{"compound": "amorphous In-Ga-O with In:Ga = 1:5", "system": "Ga atom (neighbours O at 1.88, 1.90, 1.94, 1.95 and 1.96 Å; nearest metal Ga at 2.91 Å; 2.62 Å from the defect) at interstitial H (charge +1; as a hydroxyl; nearest metals Ga at 2.3 Å, Ga at 2.5 Å, Ga at 2.6 Å, Ga at 2.7 Å and Ga at 2.9 Å)", "method": "HSE06 ΔSCF on r²SCAN geometries", "remark": "not checked against measurements; a learned potential made the glass; without the cell's charged background, about 0.2 eV higher per unit of positive charge", "Ga 2p XPS binding energy shift vs. the mean over Ga atoms in the defect-free film [eV]": 0.20}